Formula  Case  Functional  Remark  Result
TiBr4 adsorbed on H-terminated Si(100)-(2×1) with one H per dimer atom  molecular adsorbate, areal density 0.85 nm⁻²  HSE06-D3//r2SCAN+rVV10  not checked against measurements  adsorption energy (negative if bound) -0.65 eV
RhCl(CO)2 on Rh(111) with 11.9 preadsorbed H atoms per nm²  1.01 nm² surface supercell  optB88-vdW//rev-vdW-DF2  the same calculation in rev-vdW-DF2 missed its lab check on clean surfaces  adsorption energy (negative if bound) -2.78 eV; change in adsorption energy from the clean surface (positive if weaker) 0.76 eV
ZrCp(NMe2)3 adsorbed on fluorinated monoclinic HfO2(-111), with 18.3 F per nm²  molecular adsorbate, areal density 0.76 nm⁻²  r2SCAN+rVV10  not checked against measurements; partly dissociated, with a bond stretched by over 18%; the surface is metastable, as it has a lower form; a bond of the surface opens  adsorption energy (negative if bound) -1.94 eV
OH adsorbed on amorphous Al2O3 (F: 7.2 nm⁻²)  molecular adsorbate, areal density 0.90 nm⁻²  HSE06-D3//r2SCAN+rVV10  not checked against measurements; one small patch, and a learned potential made the glass; the surface is metastable, as it has a lower form  adsorption energy (negative if bound) -1.82 eV
NH3 adsorbed on bare Nb(110)  coverage 0.81 per nm², intact  RPBE  the same calculation in r2SCAN+rVV10 missed its lab check  adsorption energy (negative if bound) -0.61 eV
Si2H6 on 2×1-reconstructed Si0.5Ge0.5(100) with both atoms of each dimer capped by one Cl  molecular adsorbate, areal density 0.82 nm⁻²  RPBE-D3//r2SCAN+rVV10  not checked against measurements; one random arrangement of the alloy; at best metastable, as a reacted form is lower in r2SCAN+rVV10  adsorption energy (negative if bound) -0.22 eV
adsorbed SiH3(NiPr2) on an isolated S-deficient MoS2 monolayer, one out of every 16 upper-face S atoms being absent  molecular adsorbate, areal density 0.72 nm⁻²  RPBE-D3//r2SCAN+rVV10  not checked against measurements  adsorption energy (negative if bound) -0.60 eV
IrF4 on Ir(111)  -  r2SCAN+rVV10//rev-vdW-DF2  the same calculation in rev-vdW-DF2 missed its lab check  adsorption energy (negative if bound) -2.98 eV; formation energy (against Ir(s), HF(g) and H2(g)) 1.65 eV
NO on Ni-terminated delta-Ni2Si(100) (axes b < a < c)  -  optB88-vdW//rev-vdW-DF2  the same calculation in rev-vdW-DF2 missed its lab check  adsorption energy (negative if bound) -2.08 eV; formation energy (against NH3(g), H2O(g) and H2(g)) 2.02 eV
HCl adsorbed on bare Ge(100), with buckled dimers (p(2×2))  coverage 0.78 per nm², intact  RPA@PBEsol//r2SCAN+rVV10  not checked against measurements; at best metastable, as a reacted form is lower in r2SCAN+rVV10  adsorption energy (negative if bound) -0.15 eV
Co/Si-terminated CoSi2(110) with adsorbed CH3CCC(CH3)O  -  RPBE//rev-vdW-DF2  the same calculation in rev-vdW-DF2 missed its lab check  adsorption energy (negative if bound) -1.78 eV; formation energy (against CH4(g), H2O(g) and H2(g)) 6.10 eV
SO2 adsorbed on bare C54-TiSi2(001)  coverage 0.64 per nm², intact  r2SCAN+rVV10  not checked against measurements; the thin slab distorts; the surface is metastable, as it has a lower form; at best metastable, as a reacted form is lower in r2SCAN+rVV10  adsorption energy (negative if bound) -3.45 eV
(3-dimethylaminopropyl)dimethylindium adsorbed on bare Cu(111)  molecular adsorbate, areal density 1.14 nm⁻²  r2SCAN+rVV10  this method missed its lab check; partly dissociated, with a bond stretched by over 18%; at best metastable, as a reacted form is lower in r2SCAN+rVV10  adsorption energy (negative if bound) -1.39 eV
atomic H adsorbed on β-Si3N4(0001) with 6.0 Si-H and 6.0 NH per nm²  coverage 0.67 per nm²  ωB97M-V//r2SCAN+rVV10  not checked against measurements  adsorption energy (negative if bound) 0.03 eV; adsorption energy (against half a free H2 molecule) 2.39 eV
NH adsorbed on silanol-terminated α-cristobalite SiO2(101), 4.9 single (non-geminal) silanols per nm²  molecular adsorbate, areal density 0.61 nm⁻²  ωB97M-V//r2SCAN+rVV10  the same calculation in r2SCAN+rVV10 missed its lab check; at best metastable, as a reacted form is lower in r2SCAN+rVV10  adsorption energy (negative if bound) -0.33 eV
HCOOH on an otherwise clean W(110) surface  molecular adsorbate, areal density 0.88 nm⁻²  vdW-DF2  the same calculation in r2SCAN+rVV10 missed its lab check  adsorption energy (negative if bound) -1.24 eV
Al/Sc-terminated Al3Sc(111) with adsorbed AlH3  -  RPBE//rev-vdW-DF2  the same calculation in rev-vdW-DF2 missed its lab check; some starts fell apart, so it may be short-lived  adsorption energy (negative if bound) -1.43 eV; formation energy (against Al(s) and H2(g)) -0.13 eV
SiF3N(CH3)2 adsorbate on NiSi2(111), Si-terminated  -  r2SCAN+rVV10//rev-vdW-DF2  the same calculation in rev-vdW-DF2 missed its lab check  adsorption energy (negative if bound) -0.54 eV; formation energy (against CH4(g), NH3(g), SiH4(g), HF(g) and H2(g)) -3.19 eV
hydroxylated monoclinic ZrO2(-111) (4.5 bridging OH per nm²) with adsorbed BH3  molecular adsorbate, areal density 0.75 nm⁻²  RPBE-D3//r2SCAN+rVV10  not checked against measurements; counts from the monomer, though the vapour can be largely dimers; a bond of the surface opens  adsorption energy (negative if bound) -1.87 eV
AlCl3 adsorbed on Al/Co-terminated CoAl(110)  -  optB88-vdW//rev-vdW-DF2  the same calculation in rev-vdW-DF2 missed its lab check; some starts fell apart, so it may be short-lived  adsorption energy (negative if bound) -1.96 eV; formation energy (against Al(s), HCl(g) and H2(g)) -5.24 eV
N2H4 adsorbed on Ru(0001) precovered with 0.6 cymene per nm²  1.59 nm² cell, cymene: p-cymene  r2SCAN+rVV10//rev-vdW-DF2  the same calculation in rev-vdW-DF2 missed its lab check on clean surfaces  adsorption energy (negative if bound) -1.62 eV
CH4 adsorbed on the CH3-precovered (8.5 nm⁻²), Al/Ni-terminated NiAl(110) surface  0.94 nm² surface supercell  r2SCAN+rVV10//rev-vdW-DF2  the same calculation in rev-vdW-DF2 missed its lab check on clean surfaces  adsorption energy (negative if bound) -0.14 eV; change in adsorption energy from the clean surface (positive if weaker) -0.02 eV
adsorbed SiF2 on hydroxylated anatase-TiO2(001), 4.7 terminal OH/nm²  molecular adsorbate, areal density 0.78 nm⁻²  rev-vdW-DF2//r2SCAN+rVV10  not checked against measurements; the gap nearly closes, so it's sensitive to the cell and method; the real surface's reconstruction is left out; a bond of the surface opens  adsorption energy (negative if bound) -2.23 eV
AlHCl2 adsorbed on Al-terminated γ-TiAl(110)  -  RPBE//rev-vdW-DF2  the same calculation in rev-vdW-DF2 missed its lab check  adsorption energy (negative if bound) -1.34 eV; formation energy (against Al(s), HCl(g) and H2(g)) -2.96 eV